First-principles data

1. 2H-WSSe (P63mc), sheet, 2 layers: r²SCAN+D3(BJ) cleavage energy E_cl 0.52 J m-2
2. Ga3Te2Se (Cm), sheet, 1 layer: MACE-MPA-0+D3(BJ) (machine-learned potential) cleavage energy E_cl 0.32 J m-2
3. 2H-VS2 (P63/mmc), sheet, 5 layers: PBE+D3(BJ) cleavage energy E_cl 0.58 J m-2
4. PbSiAs2 (R3m), sheet, 3 layers: PBE+D3(BJ) cleavage energy E_cl 0.27 J m-2
5. trigonal Sc₂Ge₂S₅ (P3̄m1, no. 164), nanosheet, layer count 2: DFT-LDA cleavage energy E_cl 0.22 J m-2
6. hexagonal ordered AlSe₀.₅S₀.₅ (P6₃mc, no. 186), nanosheet, layer count 3: optB88-vdW cleavage energy E_cl 0.34 J m-2
7. WMo2S6 (Cm), sheet, 2 layers: CHGNet 0.3.0+D3(BJ) (machine-learned potential) cleavage energy E_cl 0.49 J m-2
8. rhombohedral InSbSeTe₂ (R3m, no. 160), nanosheet, 1-layer slab: PBE+D3(BJ) cleavage energy E_cl 0.42 J m-2
9. alpha-SnO, nanosheet, layer count 2: vdW-DF-C09 cleavage energy E_cl 0.62 J m-2
10. monoclinic HfPt₃S₃Se₅ (Pm, no. 6), nanosheet, layer count 2: r²SCAN+D3(BJ) cleavage energy E_cl 0.40 J m-2
11. rhombohedral ordered In₀.₅Ga₀.₅S (R3m, no. 160), nanosheet, layer count 2: PET-MAD-S 1.6+D3(BJ) (machine-learned potential) cleavage energy E_cl 0.32 J m-2
12. rhombohedral CdGeBr₆ (R3, no. 146), nanosheet, layer count 2: PBE+D3(BJ) cleavage energy E_cl 0.21 J m-2
13. rhombohedral GeSb₂Te₄ (R3m, no. 160), nanosheet, layer count 2: rev-vdW-DF2 cleavage energy E_cl 0.39 J m-2
14. monoclinic In₃Se₂S (Cm, no. 8), nanosheet, layer count 2: PET-OMat-S+D3(BJ) (machine-learned potential) cleavage energy E_cl 0.32 J m-2
15. monoclinic In₅GaSe₅S (Cm, no. 8), nanosheet, layer count 2: PET-OMat-S+D3(BJ) (machine-learned potential) cleavage energy E_cl 0.31 J m-2
16. orthorhombic As, nanosheet, layer count 3: DFT-LDA cleavage energy E_cl 0.46 J m-2